Zr2Ni2Sn (P4/mbm, no. 127)
functional: LAK
remark: not checked against measurements; the lattice has imaginary phonons at 295 K in one or more functionals
specific Sharvin conductance, (001) plane: 0.714 ×10¹⁵ S/m²
specific Sharvin conductance, (100) plane: 0.260 ×10¹⁵ S/m²
specific Sharvin conductance, (110) plane: 0.247 ×10¹⁵ S/m²
specific Sharvin conductance, (101) plane: 0.653 ×10¹⁵ S/m²
specific Sharvin conductance, (111) plane: 0.606 ×10¹⁵ S/m²
orientation-averaged ballistic conductance per unit area: 0.439 ×10¹⁵ S/m²

CsCl-type LaAg, r2SCAN structure
functional: LAK
remark: the lattice has imaginary phonons at 295 K in one or more functionals
specific Sharvin conductance, (001) plane: 0.596 ×10¹⁵ S/m²
specific Sharvin conductance, (110) plane: 0.640 ×10¹⁵ S/m²
specific Sharvin conductance, (111) plane: 0.669 ×10¹⁵ S/m²

ZrCu2P2 (P-3m1, no. 164), r2SCAN structure
functional: r2SCAN+SOC
specific Sharvin conductance, (0001) plane: 0.214 ×10¹⁵ S/m²
specific Sharvin conductance, (10-10) plane: 0.157 ×10¹⁵ S/m²
specific Sharvin conductance, (11-20) plane: 0.154 ×10¹⁵ S/m²
specific Sharvin conductance, (10-11) plane: 0.170 ×10¹⁵ S/m²

filled skutterudite LaOs4P12 (Im-3, no. 204), r2SCAN structure
functional: r2SCAN+SOC
specific Sharvin conductance, (001) plane: 0.173 ×10¹⁵ S/m²
specific Sharvin conductance, (110) plane: 0.179 ×10¹⁵ S/m²
specific Sharvin conductance, (111) plane: 0.184 ×10¹⁵ S/m²

CaAuCd (Pnma, no. 62), r2SCAN structure, axes b < a < c
functional: r2SCAN+SOC
specific Sharvin conductance, (111) plane: 0.448 ×10¹⁵ S/m²

Lu2Ni3Si5 (Ibam, no. 72), r2SCAN structure, axes c < a < b
functional: LAK
specific Sharvin conductance, (111) plane: 0.343 ×10¹⁵ S/m²

Mo5Ge3 (I4/mcm, no. 140), r2SCAN structure
functional: DFT (PBEsol)
specific Sharvin conductance, (001) plane: 0.501 ×10¹⁵ S/m²
specific Sharvin conductance, (100) plane: 0.438 ×10¹⁵ S/m²
specific Sharvin conductance, (110) plane: 0.408 ×10¹⁵ S/m²
specific Sharvin conductance, (101) plane: 0.485 ×10¹⁵ S/m²
specific Sharvin conductance, (111) plane: 0.474 ×10¹⁵ S/m²

PdCu4 (P42/m, no. 84), r2SCAN structure
functional: HSE06 hybrid DFT
specific Sharvin conductance, (001) plane: 0.816 ×10¹⁵ S/m²
specific Sharvin conductance, (100) plane: 0.699 ×10¹⁵ S/m²
specific Sharvin conductance, (110) plane: 0.705 ×10¹⁵ S/m²
specific Sharvin conductance, (101) plane: 0.739 ×10¹⁵ S/m²
specific Sharvin conductance, (111) plane: 0.712 ×10¹⁵ S/m²

Pt2CuIn (P4/mmm, no. 123), r2SCAN structure
functional: LAK
specific Sharvin conductance, (001) plane: 0.584 ×10¹⁵ S/m²
specific Sharvin conductance, (100) plane: 0.444 ×10¹⁵ S/m²
specific Sharvin conductance, (110) plane: 0.451 ×10¹⁵ S/m²
specific Sharvin conductance, (101) plane: 0.543 ×10¹⁵ S/m²
specific Sharvin conductance, (111) plane: 0.520 ×10¹⁵ S/m²

RhB (P63/mmc), r2SCAN structure
functional: r2SCAN meta-GGA
specific Sharvin conductance, (0001) plane: 0.488 ×10¹⁵ S/m²
specific Sharvin conductance, (10-10) plane: 0.348 ×10¹⁵ S/m²
specific Sharvin conductance, (11-20) plane: 0.355 ×10¹⁵ S/m²
specific Sharvin conductance, (10-11) plane: 0.418 ×10¹⁵ S/m²

ScIrGe (Pnma, no. 62), r2SCAN structure, axes b < a < c
functional: DFT (PBEsol)
specific Sharvin conductance, (111) plane: 0.190 ×10¹⁵ S/m²

BaRh2P2 (I4/mmm), r2SCAN structure
functional: DFT (PBEsol)
specific Sharvin conductance, (001) plane: 0.459 ×10¹⁵ S/m²
specific Sharvin conductance, (100) plane: 0.562 ×10¹⁵ S/m²
specific Sharvin conductance, (110) plane: 0.592 ×10¹⁵ S/m²
specific Sharvin conductance, (101) plane: 0.565 ×10¹⁵ S/m²
specific Sharvin conductance, (111) plane: 0.592 ×10¹⁵ S/m²